{"formula": "SnBa3Te4", "sg": "No. 25", "xc": "GAM", "ΔH_f [eV/atom]": -1.18}